First-principles data

TiAgIn, slab model of the (11-20) surface, about 9 Å thick, with Au for the outermost Ag by HSE12s => electronic DOS in a window of about ±0.2 eV centered on the Fermi energy 0.757 states/eV per atom
La2AuAl6Ge4 (R-3m), (10-11) surface, 3.7 Å film by PBEsol => electronic DOS in a window of about ±0.2 eV centered on the Fermi energy 0.509 states/eV per atom
MgNi$_2$Si$_2$(100) surface (I4/mmm), 9.5 Å film by r²SCAN => electronic DOS in a window of about ±0.2 eV centered on the Fermi energy 0.416 states/eV per atom
CoAg3Zn4 (P4/mmm) by r²SCAN => electronic DOS in a window of about ±0.2 eV centered on the Fermi energy 0.282 states/eV per atom
BaNiSb(110) surface (P2$_1$3), 9.7 Å film by MS0 => electronic DOS in a window of about ±0.2 eV centered on the Fermi energy 0.531 states/eV per atom
Nb$_5$In (P4/mmm) by PBEsol => electronic DOS in a window of about ±0.2 eV centered on the Fermi energy 0.770 states/eV per atom, Voigt–Reuss–Hill shear modulus 51.36 GPa, Young's modulus (Voigt–Reuss–Hill average) 139.7 GPa, elastic stiffness constant C$_{11}$ 248.5 GPa, elastic stiffness constant C$_{12}$ 132.8 GPa, elastic stiffness constant C$_{13}$ 125.0 GPa
MgNbPt$_2$(110) surface (P4/mmm), 8.1 Å film by r²SCAN => electronic DOS in a window of about ±0.2 eV centered on the Fermi energy 0.708 states/eV per atom
TaMoS$_3$Te (P2/m), 2D form, 3 layers by MS0 => electronic DOS in a window of about ±0.2 eV centered on the Fermi energy 0.459 states/eV per atom
IrPd3 (I4/mmm) by MS-B86bl => electronic DOS in a window of about ±0.2 eV centered on the Fermi energy 1.540 states/eV per atom, mean Fermi speed 2.843 10⁵ m/s
FeCo$_2$Ni$_4$(11-20) surface (R3m), 3.7 Å film by PBEsol => electronic DOS in a window of about ±0.2 eV centered on the Fermi energy 1.351 states/eV per atom, degree of spin polarisation around E$_F$ -76.70 %, maximum local spin moment 2.921 μB
AgCu$_2$(101) surface (I4/mmm), 10.6 Å film by BEEF-vdW => electronic DOS in a window of about ±0.2 eV centered on the Fermi energy 0.291 states/eV per atom
EuAu$_2$Ge$_2$(100) surface (I4/mmm), 6.6 Å film by PBEsol (remark: doubtful) => electronic DOS in a window of about ±0.2 eV centered on the Fermi energy 1.480 states/eV per atom